DFT results

compound & symmetry & theory & result \\
\hline
BiSbS$_{3}$ & C2/m, no. 12 & r2SCAN+rVV10 & density-of-states mass m$_{d}$* for holes 0.98 m0; valence-band effective DOS at room temperature 2.4e+19 cm⁻³; energy offset between the first and second valence bands 0.44 eV \\
patronite VS4 & C2/c & r2SCAN+rVV10 shifted to the HSE06 gap & b-axis refractive index at 589 nm 2.56; refractive index n for 589 nm light polarised at 12° to the c axis 2.65; refractive index at 589 nm in a direction 33° from the a axis 2.93 \\